Computed values

Task: estimate the r²SCAN ΔSCF result for a Zn atom (neighbours O at 1.89, 1.91 and 1.93 Å; nearest metal In at 3.22 Å; 3.29 Å from the defect) at interstitial H (charge +1; as a hydroxyl; nearest metals Zn at 2.4 Å, Ga at 2.5 Å, Zn at 2.7 Å, Zn at 3.3 Å and Zn at 3.3 Å) in amorphous InGaZnO4 of low density (4.75 g/cm³) (remark: not checked against measurements; a learned potential made the glass; includes a lasting rearrangement of the glass; without the cell's charged background, about 0.2 eV higher per unit of positive charge).
Answer: ΔEB(Zn 2p) with respect to the pristine-film Zn average 0.32 eV